DFT results

splitting of Al(CH₃)₂Cl* into Al(CH₃)Cl* and CH₃* on the aluminum-terminated (001) face of theta-CuAl₂ already bearing 2.2 acetylacetonate groups per square nanometer, 1.83 nm² cell, acac: acetylacetonate by harmonic transition-state theory on rev-vdW-DF2 (remark: this method missed its lab check on clean surfaces' barriers; the layer has a lower arrangement that the search missed; the surface itself rearranges; any barrier to entering the layer is left out; may be too fast, as any rise to the separated fragments isn't counted) => log10 of the reactive sticking probability at 300 °C, assuming no blocking by the layer -1.2
decomposition of SiH₃Cl* to SiH₂Cl* + H* over silicon-terminated tetragonal MoSi₂(112) with preadsorbed oxygen (12.1 atoms/nm²), in-plane cell area 1.24 nm² by harmonic transition-state theory on RPBE//rev-vdW-DF2 (remark: the layer has a lower arrangement that the search missed; the surface itself rearranges; may include a further rebuilding of the surface) => log10 of the reactive sticking probability at 300 °C, assuming no blocking by the layer -16.3